Calculated properties

Ca$_3$O$_2$Se in P$\bar{3}$m1, No. 164 by SevenNet-0 (machine-learned potential) => bulk modulus 67 GPa
HgZnS$_2$ in P3m1, No. 156 by MACE-MPA-0 (machine-learned potential) => bulk modulus 57 GPa
Cu3Co in Pmm2 by PET-OMat-S (machine-learned potential) => bulk modulus 155 GPa
cubic BaPbO3 in Pm-3m by DFT-PBE => bulk modulus 91 GPa
Zr$_5$C$_3$Si$_2$ in R$\bar{3}$m, No. 166 by DFT (LDA) => bulk modulus 178 GPa
In3P2Sb in P3m1 by revPBE+D3(BJ) => bulk modulus 56 GPa
ZnCd$_7$Te$_8$ in P3m1, No. 156 by Stillinger-Weber (force field) => bulk modulus 44 GPa
HfZr4C2O3 in R-3m by SevenNet-0 (machine-learned potential) => bulk modulus 198 GPa
zinc-blende HgTe by DFT (LDA) => bulk modulus 47 GPa; vs measured: bulk modulus = 42.3 GPa (zincblende)
K$_2$SbNbO$_6$ in P4/mmm, No. 123 by PET-OMat-S (machine-learned potential) => bulk modulus 153 GPa
Zr$_4$C$_3$Si in P6$_3$/mmc, No. 194 by PET-MAD-S 1.6 (machine-learned potential) => bulk modulus 171 GPa
Cu$_2$AgCo$_2$ in R$\bar{3}$m, No. 166 by EAM (force field) => bulk modulus 129 GPa
WVO4 in Pnc2 by SevenNet-0 (machine-learned potential) => bulk modulus 169 GPa
vacancy-ordered double perovskite Cs2WCl6 in Fm-3m by DFT-PBEsol => bulk modulus 13 GPa
cubic RbCdCl3 in Pm-3m, on the lattice of CsCdCl3 by DFT-PBE => bulk modulus 27 GPa
SnGe$_2$SiO$_8$ in C2/m, No. 12 by DFT-PBEsol => bulk modulus 229 GPa